First-principles data

Q: What does LAK with a full core hole on r2SCAN geometries give for an O atom (of a hydroxyl; neighbours Ga at 1.84 Å (which has 4 O), Ga at 1.87 Å (5 O); H at 1.006 Å; 1.01 Å from the defect) at interstitial H (charge +1; as a hydroxyl; nearest metals Ga at 2.3 Å, Ga at 2.4 Å, Ga at 2.4 Å, Ga at 2.8 Å and Ga at 3.0 Å) in Ga$_2$O$_3$ (amorphous) (1 eV broadening applied, energy calibrant: measured ZnO peak) (remark: not checked against measurements; a learned potential made the glass)?
A: The O K-edge absorption cross section at the 1st of 2 peaks is 1.13 Mb and the O K-edge XAS intensity at the top of peak 2 of 2 (as a cross section) is 1.25 Mb.

Task: estimate the rev-vdW-DF2//r2SCAN+rVV10 result for the reaction Hf* + F* + Al(CH3)3(g) → Hf(CH3)* + AlF(CH3)2(g) at a top Hf atom (originally bonded to 5 F and 1 O) on amorphous-phase HfO$_2$, θ(F) = 6.7 nm⁻² (A = 1.19 nm² per surface cell) (remark: not checked against measurements; one patch of a glass that a learned potential made; the surface is metastable, as it has a lower form).
Answer: ΔE of ligand uptake 0.17 eV

Task: estimate the RPBE result for a substitutional Pt impurity at the Co site in B20 cobalt monosilicide (remark: a doubtful electronic state; not checked against measurements).
Answer: trace of the relaxation volume tensor 7.3 Å^3, rate of change of formation energy with (001) in-plane biaxial tensile strain -114 meV/% and ∂E$_{form}$/∂ε for [100] uniaxial loading with free lateral relaxation, tensile strain positive -41 meV/%

Q: What does LAK + Boltzmann transport with a constant mean free path give for tetragonal Ru$_2$Al$_3$ (space group No. 139) (r2SCAN-relaxed structure) (remark: the same calculation in r2SCAN missed its lab check; so anisotropic that a polycrystal's value can lie far from the mean)?
A: The low-field Hall coefficient R$_0$ for H ∥ a at T = 295 K is 2.85 ×10⁻¹⁰ m³/C, the low-field ordinary Hall coefficient R$_H$ at 295 K for B ∥ c is 3.82 ×10⁻¹⁰ m³/C and the direction-averaged ordinary low-field Hall coefficient R$_H$ at 295 K (negative for electrons) is 3.17 ×10⁻¹⁰ m³/C.

Task: estimate the DD-RSH-CAM result for a substitutional Ge impurity at the Se site in 2H-molybdenum(IV) selenide (space group No. 194).
Answer: E(−1/0) - E$_{VBM}$ 0.51 eV, E$_{CBM}$ - E(−1/0) 0.87 eV, E(−2/−1) - E$_{VBM}$ 1.04 eV and E$_{CBM}$ - E(−2/−1) 0.34 eV

Task: estimate the r2SCAN+rVV10 result for CF3CH2OH adsorbed on bare Cu(111) (coverage 1.14 per nm², intact).
Answer: shortest O-Cu bond length between adsorbate and surface 2.23 Å and largest-magnitude change in C-O bond length on adsorption (signed) 0.013 Å

Q: What does transition-state theory on optB88-vdW//r2SCAN+rVV10 give for the reaction Ru(tmm)(CO)3 → Ru(tmm)(CO)2* + CO* (Ru(tmm)(CO)3 = tricarbonyl(trimethylenemethane)ruthenium) at a full inhibitor layer of C6H6 (bound by C6H6 → C6H6*; 2.5 per nm²) on pristine Ru(0001) (1.57 nm² supercell, gas pressure 10 Pa) (remark: not checked against measurements; from a constrained structure, not a true saddle; includes a rearrangement of the surface; the inhibitors move aside, over an unknown barrier; the top may be a constrained point on the way into the layer; with estimated vibrations)?
A: The log10 of the rate constant from the adsorbed state in s⁻¹ at 250 °C is 1.0.

Task: estimate the PBE0-D3(BJ)//ωB97X-D3(BJ) result for the Cl-loss channel forming SnCl$_2$⁻ in DEA to gaseous SnCl$_3$ (remark: not checked against measurements).
Answer: thermochemical threshold at 0 K 0.30 eV